Simulation summary

## NiMnO2 in #166
a learned potential, Reuss's bound at 300 K, on a structure that the potential relaxed and DFT didn't results
Reuss bulk modulus at 300 K from a machine-learning interatomic potential: 179.4 GPa

## Fe3Co2B4 in #71
a learned potential, Reuss's bound at 300 K, on a structure that the potential relaxed and DFT didn't results
Reuss bulk modulus at 300 K from a machine-learning interatomic potential: 199.9 GPa

## TiP2S6 in #43
a learned potential, Reuss's bound at 300 K, on a structure that the potential relaxed and DFT didn't results
Reuss bulk modulus at 300 K from a machine-learning interatomic potential: 14.5 GPa

## Tm2Ag4Zn3 in #12
a learned potential, Reuss's bound at 300 K, on a structure that the potential relaxed and DFT didn't results
Reuss bulk modulus at 300 K from a machine-learning interatomic potential: 84.9 GPa

## Dy2Hg2Sn in P4/mbm
a learned potential, Reuss's bound at 300 K, on a structure that the potential relaxed and DFT didn't results
Reuss bulk modulus at 300 K from a machine-learning interatomic potential: 69.6 GPa

## Zr2TaCN2 in I4/mmm
PET-OMAD, Reuss's bound at 300 K (on a structure that the potential relaxed and DFT didn't) results
Reuss bulk modulus at 300 K from a machine-learning interatomic potential: 235 GPa

## BaPd12B4 in #204
a learned potential, Reuss's bound at 300 K, on a structure that the potential relaxed and DFT didn't results
Reuss bulk modulus at 300 K from a machine-learning interatomic potential: 133.3 GPa

## Ir5Cu2SiB2 in #127
a learned potential, Reuss's bound at 300 K, on a structure that the potential relaxed and DFT didn't results
Reuss bulk modulus at 300 K from a machine-learning interatomic potential: 270.4 GPa

## WC-type zirconium monotelluride
PET-OMAD, Reuss's bound at 300 K (on a structure that the potential relaxed and DFT didn't) results
Reuss bulk modulus at 300 K from a machine-learning interatomic potential: 93 GPa

## BaPd5P3 in #63
a learned potential, Reuss's bound at 300 K, on a structure that the potential relaxed and DFT didn't results
Reuss bulk modulus at 300 K from a machine-learning interatomic potential: 124.5 GPa

## Th2Mo2C3 in #12
PET-OMat, Reuss's bound at 300 K, on a structure that the potential relaxed and DFT didn't results
Reuss bulk modulus at 300 K from a machine-learning interatomic potential: 156.3 GPa

## Pt2AlNbO8 in #44
a learned potential, Reuss's bound at 300 K, on a structure that the potential relaxed and DFT didn't results
Reuss bulk modulus at 300 K from a machine-learning interatomic potential: 241.6 GPa